Calculated properties

DFT (r2SCAN) gives Ti4CuGaN2 in P-6m2 an E_form of -1.17 eV per atom.

r2SCAN+D3(BJ) predicts that a 2D sheet of HfTeSe4 in P2/m (1 layer) has an E_form of -0.67 eV per atom.

PET-MAD-S 1.6 (machine-learned potential) predicts that Sc6InGaN8 in C2 has an E_form of -1.66 eV per atom.

DFT (LDA) predicts that ZnAuAgPd2 in Cmcm (remark: doubtful: it includes the strain energy of another functional's geometry) has an E_form of -0.29 eV per atom.